crystal & case & method & remark & infrared intensity I$_{⊥}$ (per cell, field perpendicular to the surface plane) [km/mol] \\
\hline
β-Si$_{3}$N$_{4}$(0001) with surface densities of 6.0 nm⁻² for NH$_{2}$ and 6.0 nm⁻² for NH & band of the N-H stretch of weakly hydrogen-bonded NH bonded to two Si (3 modes per cell) at the reacting site before the step N-H* + Hf(OMe)4 → N-Hf(OMe)3* + MeOH, cell area 1.5 nm² & rev-vdW-DF2 & not checked against measurements & 37 \\